- Cr2O8Sr3 (No. 166), neutral vacancy on the O sublattice (5-fold site), supercell size: 26 atoms: r²SCAN mean outward relaxation of the nearest neighbours around the defect 0.889 Å, maximum displacement of a host atom from its unrelaxed position 0.889 Å
- Pb8S3SeTe4 (No. 166), neutral Se-on-S antisite defect, supercell size: 32 atoms: r²SCAN mean outward relaxation of the nearest neighbours around the defect 0.054 Å, maximum displacement of a host atom from its unrelaxed position 0.056 Å
- H2O13Ti6 (No. 12), neutral vacancy on the Ti sublattice (site 3 of 3), supercell size: 42 atoms: HSE06 mean outward relaxation of the nearest neighbours around the defect 0.335 Å, maximum displacement of a host atom from its unrelaxed position 1.360 Å
- Pb2SnSrTe4 (No. 123), neutral Sn-on-Te antisite defect (next to 2 Pb and 4 Sn), supercell size: 32 atoms: r²SCAN mean outward relaxation of the nearest neighbours around the defect -0.090 Å, maximum displacement of a host atom from its unrelaxed position 0.135 Å
- Zn4SeTe3 (Pmm2), neutral Te vacancy (site 1 of 2), 32-atom cell: HSE06 mean outward relaxation of the nearest neighbours around the defect -0.100 Å, maximum displacement of a host atom from its unrelaxed position 0.866 Å
- CsCuBr3 (I4/mmm), neutral Br vacancy (site 2 of 2), 30-atom cell: r²SCAN mean outward relaxation of the nearest neighbours around the defect 0.185 Å, maximum displacement of a host atom from its unrelaxed position 0.345 Å
- AlMn3Sc2 (No. 166), neutral vacancy on the Mn sublattice, supercell size: 24 atoms: r²SCAN mean outward relaxation of the nearest neighbours around the defect 0.047 Å, maximum displacement of a host atom from its unrelaxed position 0.173 Å
- C7Ta4Zr3 (No. 2), neutral vacancy on the C sublattice (site 1 of 4), supercell size: 42 atoms: r²SCAN mean outward relaxation of the nearest neighbours around the defect 0.135 Å, maximum displacement of a host atom from its unrelaxed position 0.147 Å
- SrCa2Au (P4mm), neutral Sr-on-Ca antisite (next to 4 Au, 8 Ca and 1 Sr), 32-atom cell: PBEsol mean outward relaxation of the nearest neighbours around the defect 0.042 Å, maximum displacement of a host atom from its unrelaxed position 0.057 Å
- YSc2AlN4 (R-3m), neutral N vacancy (next to 3 Sc and 3 Y), 32-atom cell: r²SCAN mean outward relaxation of the nearest neighbours around the defect 0.056 Å, maximum displacement of a host atom from its unrelaxed position 0.075 Å
- GePd3Pt3Si2 (No. 143), neutral vacancy on the Pd sublattice, supercell size: 27 atoms: r²SCAN mean outward relaxation of the nearest neighbours around the defect -0.019 Å, maximum displacement of a host atom from its unrelaxed position 0.124 Å
- MgFe6Ge6 (P6/mmm), neutral Ge vacancy (site 2 of 3), 39-atom cell: r²SCAN mean outward relaxation of the nearest neighbours around the defect 0.005 Å, maximum displacement of a host atom from its unrelaxed position 0.091 Å
- NaBiF6 (R-3), neutral Na vacancy, 32-atom cell: r²SCAN mean outward relaxation of the nearest neighbours around the defect 0.036 Å, maximum displacement of a host atom from its unrelaxed position 0.074 Å
- Bi3GePd4Sr2 (No. 115), neutral vacancy on the Bi sublattice (5-fold site), supercell size: 30 atoms: r²SCAN mean outward relaxation of the nearest neighbours around the defect -0.714 Å, maximum displacement of a host atom from its unrelaxed position 1.763 Å
- MgPb6S7 (P-1), neutral Pb vacancy (site 2 of 3), 28-atom cell: r²SCAN mean outward relaxation of the nearest neighbours around the defect 0.093 Å, maximum displacement of a host atom from its unrelaxed position 0.410 Å
- Co5Cu2Ni (No. 25), neutral vacancy on the Co sublattice (next to 8 Co and 4 Cu), supercell size: 32 atoms: r²SCAN mean outward relaxation of the nearest neighbours around the defect -0.022 Å, maximum displacement of a host atom from its unrelaxed position 0.055 Å
- CrPtPdNi (F222), neutral Ni vacancy, 32-atom cell: PBEsol mean outward relaxation of the nearest neighbours around the defect -0.015 Å, maximum displacement of a host atom from its unrelaxed position 0.042 Å
- Cd2MgS3 (No. 8), neutral vacancy on the Cd sublattice (site 2 of 4), supercell size: 36 atoms: r²SCAN mean outward relaxation of the nearest neighbours around the defect -0.035 Å, maximum displacement of a host atom from its unrelaxed position 0.056 Å
- Ir3Mg2Zn6 (No. 12), neutral vacancy on the Ir sublattice (next to 2 Mg and 10 Zn), supercell size: 33 atoms: r²SCAN mean outward relaxation of the nearest neighbours around the defect 0.020 Å, maximum displacement of a host atom from its unrelaxed position 0.104 Å
- Ir8Pt (No. 139), neutral vacancy on the Ir sublattice (next to 11 Ir and 1 Pt), supercell size: 27 atoms: r²SCAN mean outward relaxation of the nearest neighbours around the defect -0.050 Å, maximum displacement of a host atom from its unrelaxed position 0.078 Å
- AlAs4Ga6P3 (No. 8), neutral vacancy on the P sublattice (site 1 of 3), supercell size: 42 atoms: r²SCAN mean outward relaxation of the nearest neighbours around the defect -0.160 Å, maximum displacement of a host atom from its unrelaxed position 0.609 Å
- BaAgInP2 (C2/m), neutral P vacancy (3-fold site), 30-atom cell: r²SCAN mean outward relaxation of the nearest neighbours around the defect -0.168 Å, maximum displacement of a host atom from its unrelaxed position 0.237 Å
- ordered Ta0.5Nb0.5Mo3 (No. 123), neutral Ta-on-Nb antisite defect, supercell size: 32 atoms: r²SCAN mean outward relaxation of the nearest neighbours around the defect 0.003 Å, maximum displacement of a host atom from its unrelaxed position 0.005 Å
- AuLa2Rh2 (No. 127), neutral La-on-Au antisite defect, supercell size: 30 atoms: r²SCAN mean outward relaxation of the nearest neighbours around the defect -0.111 Å, maximum displacement of a host atom from its unrelaxed position 0.237 Å
- post-perovskite F3NaZn (No. 63), neutral Zn-on-Na antisite defect, supercell size: 30 atoms: r²SCAN mean outward relaxation of the nearest neighbours around the defect 0.014 Å, maximum displacement of a host atom from its unrelaxed position 0.097 Å
- Al3GaIn2Sb6 (No. 6), neutral vacancy on the Sb sublattice (site 5 of 6), supercell size: 24 atoms: r²SCAN mean outward relaxation of the nearest neighbours around the defect -0.131 Å, maximum displacement of a host atom from its unrelaxed position 0.644 Å
- HgMnSe2 (No. 194), neutral vacancy on the Mn sublattice, supercell size: 32 atoms: r²SCAN mean outward relaxation of the nearest neighbours around the defect 0.076 Å, maximum displacement of a host atom from its unrelaxed position 0.137 Å
- ordered Ge1.5Si2.5C3 (No. 8), neutral Si-on-Ge antisite defect (next to 2 C), supercell size: 42 atoms: r²SCAN mean outward relaxation of the nearest neighbours around the defect -0.054 Å, maximum displacement of a host atom from its unrelaxed position 0.054 Å
- InLaY2 (No. 119), neutral vacancy on the La sublattice, supercell size: 36 atoms: r²SCAN mean outward relaxation of the nearest neighbours around the defect -0.114 Å, maximum displacement of a host atom from its unrelaxed position 0.450 Å
- BBaIr2P (No. 107), neutral vacancy on the Ir sublattice, supercell size: 25 atoms: r²SCAN mean outward relaxation of the nearest neighbours around the defect -0.152 Å, maximum displacement of a host atom from its unrelaxed position 0.299 Å
- CoCu4Ni3 (No. 115), neutral vacancy on the Ni sublattice (next to 2 Co, 8 Cu and 2 Ni), supercell size: 32 atoms: r²SCAN mean outward relaxation of the nearest neighbours around the defect -0.018 Å, maximum displacement of a host atom from its unrelaxed position 0.050 Å
- C3P2Ti5 (No. 166), neutral vacancy on the C sublattice (site 1 of 2), supercell size: 40 atoms: r²SCAN mean outward relaxation of the nearest neighbours around the defect 0.072 Å, maximum displacement of a host atom from its unrelaxed position 0.074 Å